formula & symmetry & case & method & result \\
\hline
PuBr₃ & Cmcm, No. 63 & freestanding sheet, 1L & LDA+U & ionisation energy 7.02 eV \\
SrCaAg2 & Pmma & neutral Ag vacancy (next to 2 Ag, 6 Ca and 1 Sr), 32-atom cell & HSE06 & N(E) within ~0.4 eV of E_F 0.499 states/eV per atom \\
VZn₂O₄ & Imma, No. 74 & Li on the Zn site (4-fold site), 1 out of 8 & r2SCAN & net spin magnetic moment per cell 3 μ_B; largest atomic spin magnetic moment 0.730 μ_B \\
MnW₂Ti (110) & F4̄3m, No. 216 & 8.6 Å thick & rMS-RPBEl & magnetic moment per atom 0.28 μ_B/atom \\